| crystal | case | theory | remark | core-level Al 2p3/2 binding-energy shift (relative to the substrate's own line) [eV] |
|---|---|---|---|---|
| amorphous Al2O3 with 7.2 F per nm² | surface Al atom (bonded to 4 O; 2.7 Å below the surface's top heavy atom) | PBEsol ΔSCF on r2SCAN+rVV10 geometries | its lab check passed, but had no case like this; one small patch, and a learned potential made the glass; the surface is metastable, as it has a lower form | 0.36 |